Simulation summary

Q: What does PBEsol+U give for Au2CrO2 (space group P-3m1) (remark: doubtful)?
A: The density of states within about 0.2 eV of the Fermi level is 0.334 states/eV per atom.

Task: estimate the M11 result for SrNiF6 (space group R-3m) (at 4 GPa).
Answer: calculated smallest direct gap 9.698 eV

Task: estimate the DFT (r2SCAN) result for CsAcTeSe (space group R3m) (-1% uniaxial strain along [11-20]).
Answer: static permittivity 10.9

Task: estimate the DFT (LDA) result for fluorite-type magnesium dihydride.
Answer: energy of formation -0.21 eV per atom
When MgH2 (P42/mnm) is measured, the formation enthalpy is -75.31 kJ/mol.

Task: estimate the DFT (LDA) result for KInO2 (space group P63/mmc).
Answer: mean electron mass 0.31 electron masses

Q: What does DFT (LDA) give for VCrIr3Fe3 (space group P-6m2) (remark: doubtful)?
A: The density of states within about 0.2 eV of the Fermi level is 0.965 states/eV per atom, the spin polarisation near the Fermi level is -16.61 % and the largest spin moment on one atom is 1.994 μB.

Q: What does HLE16 give for HfSnGe2O8 (space group P2/m)?
A: The mean electron mass is 0.32 electron masses.

Task: estimate the hybrid DFT (HSE06) result for LaCoAl5 (space group P4/mmm).
Answer: lowest optical phonon at the zone centre (negative if imaginary) 135.8 cm⁻¹

Q: What does DFT (r2SCAN) give for dipalladium silicide (Pd2Si) (space group P4/nmm)?
A: The resistivity times mean free path, ρλ (along c) is 36.14 10⁻¹⁶ Ω m² and the energy relative to the P-62m structure is 63.05 meV/atom.

Task: estimate the DD-r2SCANH result for manganese gallium sulfide (MnGa2S4) (space group I-4) (+1.5% biaxial strain parallel to (001)).
Answer: largest spin moment on one atom 4.513 μB

Task: estimate the DFT-PBEsol result for Hf3ZrCN3 (space group I4mm).
Answer: energy of formation -1.71 eV per atom

Task: estimate the SevenNet-0 (machine-learned potential) result for LiSrCuClF5 (space group P1).
Answer: transverse speed of sound in a polycrystal 2.151 km/s and elastic Debye temperature 292.2 K

Q: What does EAM (force field) give for Pt2Pd (space group Fmmm)?
A: The volume is 14.9 Å³ per atom.

Task: estimate the hybrid DFT (HSE06) result for GaAl5P3As3 (space group Pmm2).
Answer: calculated smallest direct gap 1.909 eV

Q: What does MACE-MPA-0 (machine-learned potential) give for Rb2Li2GeO4 (space group C2/m)?
A: The volume is 13.2 Å³ per atom.

Task: estimate the DFT-PBEsol result for Cs2Rb2Li2BiSb (space group Pm).
Answer: volume 40.7 Å³ per atom

Task: estimate the DFT (r2SCAN) result for Hf2NbZn (space group P4/mmm) (remark: doubtful: two programs disagree under PBEsol).
Answer: resistivity times mean free path, ρλ (along c) 17.61 10⁻¹⁶ Ω m²

Task: estimate the DFT-PBEsol result for GaSc4InN6 (space group P3m1).
Answer: lowest optical phonon at the zone centre (negative if imaginary) 82.91 cm⁻¹

Task: estimate the BEEF-vdW result for LiAgAl2TeSe3 (space group Cm).
Answer: energy of formation -0.75 eV per atom

Task: estimate the MACE-MPA-0 (machine-learned potential) result for TaCo2P2 (space group P-3m1).
Answer: bulk modulus 180 GPa

Task: estimate the optB88-vdW result for nickel(III) fluoride (NiF3) (space group Pm-3m).
Answer: volume 12.9 Å³ per atom

Q: What does HISS give for NaLi3B2F10 (space group C2/m) (-0.5% biaxial strain parallel to (001)) (remark: without LO-TO splitting)?
A: The top optical phonon is 1137 cm⁻¹.

Q: What does TASK give for Mg6SnO8 (space group Fm-3m)?
A: The mean electron mass is 0.44 electron masses.

Task: estimate the DFT-PBEsol result for Tl2ZrF6 (space group P-3m1) (+2% biaxial strain parallel to (0001)).
Answer: lowest optical phonon at the zone centre (negative if imaginary) -36.64 cm⁻¹, mean electronic relative permittivity 3.024, long-wavelength refractive index (mean over directions) 1.739 and birefringence (extraordinary less ordinary index) -0.041